Computed values

LAK predicts that Y2NiPdSi [Cm] has a density of states within about 0.4 eV of the Fermi level of 0.600 states/eV per atom.

AM05 gives Al3C [R-3m] a density of states within about 0.4 eV of the Fermi level of 0.244 states/eV per atom.

rVV10 predicts that 2H-vanadium diselenide [P6_3/mmc] (remark: doubtful: the moment doesn't fit the electron count, so bands are partly filled on this k-mesh) has a density of states within about 0.4 eV of the Fermi level of 0.451 states/eV per atom, a spin polarisation near the Fermi level of -36.27 % and a largest spin moment on one atom of 0.911 μB.

HSE03 predicts that Sb_Sn in orthorhombic SnTi2 [Cmcm] (substitution level 1/12) has a density of states within about 0.4 eV of the Fermi level of 0.856 states/eV per atom.

vdW-DF2 predicts that Al_Co^{×} (next to 7 Al and 1 Ti) in orthorhombic Al5Co6Ti [Cmmm] (36-atom host supercell) has a density of states within about 0.4 eV of the Fermi level of 0.532 states/eV per atom, a spin polarisation near the Fermi level of 17.88 %, a net spin moment of the cell of 3.674 μB and a largest spin moment on one atom of 0.360 μB.

r²SCAN+D3(BJ) gives TiPt4S3Se7 [Cm] a density of states within about 0.4 eV of the Fermi level of 0.137 states/eV per atom.

PBEsol gives V_In^{×} in tetragonal AlInMg [I4mm] (27-atom host supercell) a density of states within about 0.4 eV of the Fermi level of 0.444 states/eV per atom.

r²SCAN+D3(BJ)-ATM predicts that Sb substituting for Ti (site 2 of 4) in HfTi4S4Se6 [P3m1] (25% Sb) has a density of states within about 0.4 eV of the Fermi level of 0.333 states/eV per atom.

optB88-vdW predicts that Pd_Ge in A15 Mo3Ge (substitution level 1/8) has a density of states within about 0.4 eV of the Fermi level of 0.515 states/eV per atom.

r²SCAN predicts that Hf_Ti in tetragonal W7Ti [P4/mmm] (substitution level 1/4) has a density of states within about 0.4 eV of the Fermi level of 0.407 states/eV per atom.

r²SCAN gives a neutral C interstitial in Sc3Pd12Sb [P4/mmm] (32-atom cell) a density of states within about 0.4 eV of the Fermi level of 0.339 states/eV per atom.

HSE06 gives O_i^{×} in cubic SnGaNi [F-43m] (24-atom host supercell) a density of states within about 0.4 eV of the Fermi level of 0.326 states/eV per atom.